First-principles data

tetragonal PdBi₂; PBEsol + Boltzmann transport with electron-phonon scattering (remark: the same calculation in r2SCAN missed its lab check; without dispersion, so weakly bound layers or chains may lie too far apart; the lattice has imaginary phonons at 295 K in one or more functionals); phonon-limited electrical resistivity along a at 295 K: 23.3 uOhm cm; ρc(295 K), phonon-limited: 28.0 uOhm cm; phonon-limited ρ (295 K, from direction-averaged σ): 24.6 uOhm cm; electron mean free path λ at 295 K, from the ρλ product and the phonon-limited resistivity: 4.75 nm
the first intermediate in the aqueous cleavage of the Si-N bond of SiF3-NHSiH3 (a cluster model of silicon nitride) by acetic acid, 3 further explicit waters, etchant at 1 mol/L, associative path; at this point: adduct; ωB97M-V/SMD//B3LYP-D4; Si-N WBO (bond to leaving group): 0.80; IAO-derived charge of the silicon center: 1.98 e; IAO atomic charge on the departing N atom: -1.20 e; bond order (Wiberg) of the new Si–O linkage: 0.56
scandium carbide (Sc₂C₃) [I-43d, cubic]; optB88-vdW//rev-vdW-DF2 (remark: not checked against measurements; has imaginary modes); formation free energy at 200 °C including harmonic vibrational contributions: -0.466 eV per atom; formation free energy at 300 °C including harmonic vibrational contributions: -0.472 eV per atom; formation free energy at 400 °C including harmonic vibrational contributions: -0.479 eV per atom
Cu [Fm-3m], Mo-B pair (Mo on Cu's site and interstitial B), 108-site supercell, 2.01 Å apart, sharing 4 host neighbours, B beside 5 Cu; r2SCAN; change in relaxation volume upon pair formation: 1.0 Å^3; maximum host-atom displacement: 0.24 angstrom; Bader charge on Mo: 0.58 e; nearest Mo–Cu separation: 2.54 angstrom; displacement of Mo from the ideal lattice site: 0.12 angstrom; Bader charge on B: -0.36 e
NH₂/NH-terminated a-Si₃N₄ (4.3 NH₂ nm⁻², 4.3 NH nm⁻²), reacted MeCHO (inserted into a surface Si-N bond), coverage = 0.86/nm2; r2SCAN on r2SCAN+rVV10 geometries (remark: one small patch, and a learned potential made the glass; the surface is metastable, as it has a lower form; other products may be lower); vacuum-level shift upon adsorption (vs. the adsorbate-free surface): 0.16 eV
thermal ALD of Ni2Si on Ni-terminated δ-Ni2Si(100) (axes b < a < c) from NiCp(NO), then SiH3CH3, doses: 10 Pa for 2 s then 100 Pa for 10 s, with 5 s purges; a mean-field microkinetic model on r2SCAN+rVV10//rev-vdW-DF2 (worse than guessing on published processes) (remark: this model missed its lab check; the precursor already loosens a ligand as it lands; the model has no sink for the precursor's carbon, so any that stays limits growth; saturation is unsure, as dense layers rebuild the surface; no growth of Ni2Si, with solid SiC favoured; that may be false, as this functional puts deposition too far uphill; a gap in growth may be false, as a full layer can jam in the model); net number of Ni atoms deposited per unit area per cycle at 200 °C: 0.00 atoms/nm²; net number of Si atoms deposited per unit area per cycle at 200 °C: 0.00 atoms/nm²; net number of Ni atoms deposited per unit area per cycle at 300 °C: 0.00 atoms/nm²; net number of Si atoms deposited per unit area per cycle at 300 °C: 0.00 atoms/nm²; net number of Ni atoms deposited per unit area per cycle at 400 °C: 0.00 atoms/nm²; net number of Si atoms deposited per unit area per cycle at 400 °C: 0.00 atoms/nm²
AlN:Zr with compensating cation vacancies, layered hexagonal with the layers fixed flat, cation-site fractions 18.8% Zr and 6.25% vacant, σ = 0, single SQS configuration, Al₃₆Zr₉N₄₈; r2SCAN+rVV10 (remark: not checked against measurements); total energy relative to the wurtzite structure: 105.8 meV per formula unit
NiAl(001)/BaTiO₃(001)/NiAl(001) capacitor (P4mm film, Ni-terminated electrodes) under short-circuit boundary conditions, 16 cation planes thick, ending in TiO2 below and BaO above, CsCl-type NiAl strained to fit the film, abrupt single-domain model, polarized toward the top interface, planes counted from the interface that the polarization points away from; r2SCAN+rVV10 (remark: not checked against measurements); Bader charge averaged over the cations in cation plane 7: 2.29 e; Bader charge averaged over the cations in cation plane 8: 1.56 e; Bader charge averaged over the cations in cation plane 9: 2.29 e; Bader charge averaged over the cations in cation plane 10: 1.56 e; Bader charge averaged over the cations in cation plane 11: 2.29 e; Bader charge averaged over the cations in cation plane 12: 1.56 e
pristine Al(111), Mo atom (in Cl2MoO; bonded to O and 2 Cl, and to 3 Al of the surface) of the adsorbed product of the step MoO2Cl2 → MoOCl2* + O*, coverage = 0.91/nm2; r2SCAN ΔSCF on r2SCAN+rVV10 geometries (remark: not checked against measurements; the product may have lower forms; about the mean of a spin-split line; less sure for a transition metal in a compound); Mo 3d5/2 core-level shift relative to Mo bonded to 2 O and 2 Cl in gas-phase MoO₂Cl₂ after adding the work function of the adsorbate-free surface: -7.17 eV; initial-state component of the Mo 3d5/2 chemical shift with respect to molybdenum bonded to 2 oxygen and 2 chlorine atoms in gaseous MoO₂Cl₂, after adding the work function of the surface before adsorption: -3.10 eV; final-state (screening) part of the Mo 3d5/2 shift (relative to Mo bonded to 2 O and 2 Cl in gaseous MoO2Cl2, after adding the adsorbate-free surface's work function): -4.07 eV
a-HfO₂ (6.7 OH/nm²), C atom (bonded to 3 H and Al; C-Al 1.96 Å) of intact adsorbed AlMe2Cl, coverage = 0.84/nm2; PBEsol ΔSCF on r2SCAN+rVV10 geometries (remark: not checked against measurements; one small patch, and a learned potential made the glass); C 1s CLS (reference: C bonded to 3 H and Al in AlMe2Cl gas): -2.41 eV
MoO(CH₂CHCHCH₂)(ads) → Mo(CH₂CHCHCH₂)(ads) + O(ads) on the Mo(110) surface; harmonic transition-state theory on rev-vdW-DF2 (remark: this method missed its lab check on barriers; no saddle was found on the path); log10 of the site-normalized backward rate constant in s⁻¹ at unit coverages, 300 °C: 7.1
bare Pt(111), one impact of a neutral 6.8 eV Xe atom, incident at 30° from the normal, on a line that passes 1.38 Å from Pt at the top and 1.86 Å from Pt at the top, slab at 0 K, at the moment of the greatest force on the projectile; r2SCAN (remark: not checked against measurements; one trajectory, not a mean); P.E. w.r.t. the resting slab and a non-interacting projectile: 3.15 eV